First-principles data

formula  symmetry  case  method  result
chalcopyrite cadmium silicon arsenide  -  temperature: 300  Boltzmann equation in PET-OMAD (on a structure that the potential relaxed and DFT didn't)  mean free path above which phonons carry half of the heat at 300 K (Boltzmann transport, machine-learned potential) 129.7 nm
irarsite (IrAsS)  No. 198  temperature: 300  Boltzmann equation in PET-OMAD (on a structure that the potential relaxed and DFT didn't)  mean free path above which phonons carry half of the heat at 300 K (Boltzmann transport, machine-learned potential) 155.7 nm
orthorhombic RaNiO2  No. 63  temperature: 300  Boltzmann equation in PET-MAD (on a structure that the potential relaxed and DFT didn't)  mean free path above which phonons carry half of the heat at 300 K (Boltzmann transport, machine-learned potential) 6.7 nm
monoclinic MgSnP2O8  No. 12  temperature: 300  Boltzmann equation in PET-MAD (on a structure that the potential relaxed and DFT didn't)  mean free path above which phonons carry half of the heat at 300 K (Boltzmann transport, machine-learned potential) 21.4 nm
monoclinic SrGeS2  No. 12  temperature: 300  Boltzmann equation in PET-MAD (on a structure that the potential relaxed and DFT didn't)  mean free path above which phonons carry half of the heat at 300 K (Boltzmann transport, machine-learned potential) 25.4 nm
rhombohedral magnesium zirconate  No. 161  temperature: 300  Boltzmann equation in PET-OMAD (on a structure that the potential relaxed and DFT didn't)  mean free path above which phonons carry half of the heat at 300 K (Boltzmann transport, machine-learned potential) 41.1 nm
hexagonal ZrBrCl  No. 187  temperature: 300  Boltzmann equation in PET-MAD (on a structure that the potential relaxed and DFT didn't)  mean free path above which phonons carry half of the heat at 300 K (Boltzmann transport, machine-learned potential) 69.9 nm
tetragonal HgZrP2O8  No. 119  temperature: 300  Boltzmann equation in PET-MAD (on a structure that the potential relaxed and DFT didn't)  mean free path above which phonons carry half of the heat at 300 K (Boltzmann transport, machine-learned potential) 20.7 nm
hexagonal NaGeP  No. 186  temperature: 300  Boltzmann equation in PET-OMAD (on a structure that the potential relaxed and DFT didn't)  mean free path above which phonons carry half of the heat at 300 K (Boltzmann transport, machine-learned potential) 22.8 nm
orthorhombic ScGeAsS2  No. 31  temperature: 300  Boltzmann equation in PET-OMAD (on a structure that the potential relaxed and DFT didn't)  mean free path above which phonons carry half of the heat at 300 K (Boltzmann transport, machine-learned potential) 33.5 nm
orthorhombic LiCaBi  No. 62  temperature: 300  Boltzmann equation in PET-MAD (on a structure that the potential relaxed and DFT didn't)  mean free path above which phonons carry half of the heat at 300 K (Boltzmann transport, machine-learned potential) 36.9 nm
rhombohedral SrZrB2O6  No. 148  temperature: 300  Boltzmann equation in PET-MAD (on a structure that the potential relaxed and DFT didn't)  mean free path above which phonons carry half of the heat at 300 K (Boltzmann transport, machine-learned potential) 16.7 nm
tetragonal magnesium germanium phosphide  No. 122  temperature: 300  Boltzmann equation in PET-OMAD (on a structure that the potential relaxed and DFT didn't)  mean free path above which phonons carry half of the heat at 300 K (Boltzmann transport, machine-learned potential) 118.0 nm
rhombohedral Ti2Ru3Sb2  No. 160  temperature: 300  Boltzmann equation in PET-MAD (on a structure that the potential relaxed and DFT didn't)  mean free path above which phonons carry half of the heat at 300 K (Boltzmann transport, machine-learned potential) 53.8 nm
monoclinic LiCuO2  No. 12  temperature: 300  Boltzmann equation in PET-OMAD (on a structure that the potential relaxed and DFT didn't)  mean free path above which phonons carry half of the heat at 300 K (Boltzmann transport, machine-learned potential) 13.7 nm
rhombohedral gallium fluoride  No. 167  temperature: 300  Boltzmann equation in PET-OMAD (on a structure that the potential relaxed and DFT didn't)  mean free path above which phonons carry half of the heat at 300 K (Boltzmann transport, machine-learned potential) 19.6 nm
rhombohedral Na2ScInO4  No. 166  temperature: 300  Boltzmann equation in PET-MAD (on a structure that the potential relaxed and DFT didn't)  mean free path above which phonons carry half of the heat at 300 K (Boltzmann transport, machine-learned potential) 15.4 nm
LiScF4  I41/a  temperature: 300  Boltzmann equation in PET-MAD (on a structure that the potential relaxed and DFT didn't)  mean free path above which phonons carry half of the heat at 300 K (Boltzmann transport, machine-learned potential) 10.6 nm
BaGeB2O6  R-3  temperature: 300  Boltzmann equation in PET-OMat (on a structure that the potential relaxed and DFT didn't)  mean free path above which phonons carry half of the heat at 300 K (Boltzmann transport, machine-learned potential) 22.2 nm
tetragonal BaSrB4C4  No. 97  temperature: 300  Boltzmann equation in PET-OMAD (on a structure that the potential relaxed and DFT didn't)  mean free path above which phonons carry half of the heat at 300 K (Boltzmann transport, machine-learned potential) 22.4 nm
orthorhombic PtSiS  No. 29  temperature: 300  Boltzmann equation in PET-OMAD (on a structure that the potential relaxed and DFT didn't)  mean free path above which phonons carry half of the heat at 300 K (Boltzmann transport, machine-learned potential) 203.6 nm
La2ThO4Te  P4/mmm  temperature: 300  Boltzmann equation in PET-MAD (on a structure that the potential relaxed and DFT didn't)  mean free path above which phonons carry half of the heat at 300 K (Boltzmann transport, machine-learned potential) 28.5 nm
RbLaO2  R-3m  temperature: 300  Boltzmann equation in PET-MAD (on a structure that the potential relaxed and DFT didn't)  mean free path above which phonons carry half of the heat at 300 K (Boltzmann transport, machine-learned potential) 7.2 nm
rhombohedral calcium stannate  No. 148  temperature: 300  Boltzmann equation in PET-MAD (on a structure that the potential relaxed and DFT didn't)  mean free path above which phonons carry half of the heat at 300 K (Boltzmann transport, machine-learned potential) 62.7 nm
tetragonal Ti3Fe4Os2Si3  No. 139  temperature: 300  Boltzmann equation in PET-OMat (on a structure that the potential relaxed and DFT didn't)  mean free path above which phonons carry half of the heat at 300 K (Boltzmann transport, machine-learned potential) 25.0 nm
arsenopyrite (iron arsenic sulfide)  -  temperature: 300, grain: 50  Boltzmann equation in PET-MAD (on a structure that the potential relaxed and DFT didn't)  mean free path above which phonons carry half of the heat at 300 K (Boltzmann transport, machine-learned potential) 79.6 nm; orientationally averaged lattice thermal conductivity κ_lat with grain-boundary scattering (d = 50 nm, T = 300 K, ML potential, BTE) 11.4 W m-1 K-1
trigonal CdZrTeO6  No. 149  temperature: 300  Boltzmann equation in PET-OMAD (on a structure that the potential relaxed and DFT didn't)  mean free path above which phonons carry half of the heat at 300 K (Boltzmann transport, machine-learned potential) 14.8 nm
tetragonal zirconia  No. 136  temperature: 300  Boltzmann equation in PET-OMAD (on a structure that the potential relaxed and DFT didn't)  mean free path above which phonons carry half of the heat at 300 K (Boltzmann transport, machine-learned potential) 21.9 nm